DFT results

Calculations on 5-layer MoS2 with AbA BaB AbA BaB AbA stacking (stacking written from the bottom layer up, anion sites capitalized) with HSE06 on r2SCAN+rVV10 geometries (remark: not checked against measurements) yield a mean electrostatic potential at the atomic positions in layer 2 referenced to that in layer 1 (bottom layer counted first) of 6.5 mV, a mean electrostatic potential at the atomic positions in layer 3 referenced to that in layer 2 (bottom layer counted first) of 0.1 mV, a mean electrostatic potential at the atomic positions in layer 4 referenced to that in layer 3 (bottom layer counted first) of -0.1 mV and a mean electrostatic potential at the atomic positions in layer 5 referenced to that in layer 4 (bottom layer counted first) of -6.5 mV.